crystal & system & method & remark & log10 of the equilibrium fractional coverage by the intact molecule, ignoring reactions (250 °C) \\
\hline
a-SiO$_{2}$ slab with 4.1 surface OH per nm² & Mo(CO)6 adsorbed on a full inhibitor layer of pivalic acid (bound by tBuCOOH + OH* → C5H9O2* + H2O; 2.8 per nm²), less one molecule per cell,, A = 1.45 nm², P = 10 Pa & transition-state theory on r²SCAN+rVV10 & not checked against measurements; one patch of a glass that a learned potential made; the slab has a lower form; with estimated vibrations & -7.0 \\
bare Ru(0001) slab & dichlorobis(cyclopentadienyl)hafnium adsorbed on a full inhibitor layer of acetic acid (bound by AcOH → C2H3O2* + ½ H2; 7.6 per nm²), A = 1.57 nm², P = 10 Pa & transition-state theory on rev-vdW-DF2//r²SCAN+rVV10 & not checked against measurements; with estimated vibrations & -10.9 \\
bare W(110) slab & H2 adsorbed on a full inhibitor layer of butylphosphonic acid (bound by BuPO3H2 → PC4H10O3* + ½ H2; 5.4 per nm²), A = 1.48 nm², P = 10 Pa & transition-state theory on optB88-vdW//r²SCAN+rVV10 & r2SCAN+rVV10 missed its lab check on layers' densities and losses & -12.0 \\
a-HfO$_{2}$ slab with 6.7 surface OH per nm² & CF3C2H4SH adsorbed, A = 1.19 nm², P = 10 Pa & transition-state theory on rev-vdW-DF2//r²SCAN+rVV10 & not checked against measurements; one patch of a glass that a learned potential made & -6.6 \\
amorphous Si3N4 with 4.3 NH2 and 4.3 NH per nm² & Mo(CO)6 adsorbed on a full inhibitor layer of 1,2,4-triazole (bound by triazole + NH2* → C2H2N3* + NH3; 3.4 per nm²), less one molecule per cell,, 1.16 nm² cell, gas at 10 Pa & transition-state theory on rev-vdW-DF2//r²SCAN+rVV10 & not checked against measurements; one patch of a glass that a learned potential made; the slab has a lower form; with estimated vibrations & -7.5 \\
a-Al$_{2}$O$_{3}$ slab with 7.2 surface OH per nm² & Hf(NO3)4 adsorbed, A = 1.11 nm², P = 10 Pa & transition-state theory on rev-vdW-DF2//r²SCAN+rVV10 & not checked against measurements; includes a surface proton's move; one patch of a glass that a learned potential made; the slab has a lower form & 0.0 \\
bare TiN(100) surface & tricarbonyl(trimethylenemethane)ruthenium adsorbed on a full inhibitor layer of N,N-dimethylaniline (bound by PhNMe2 → C8H10N* + ½ H2; 2.2 per nm²), A = 1.78 nm², P = 10 Pa & transition-state theory on optB88-vdW//r²SCAN+rVV10 & not checked against measurements; its electronic state is in doubt; with estimated vibrations & -7.8 \\
bare Mo(110) & Mo(CO)6 adsorbed on a full inhibitor layer of pyrrole (bound by pyrrole → C4H4N* + ½ H2; 4.6 per nm²), less one molecule per cell,, 1.54 nm² cell, gas at 10 Pa & transition-state theory on optB88-vdW//r²SCAN+rVV10 & not checked against measurements; with estimated vibrations & -9.9 \\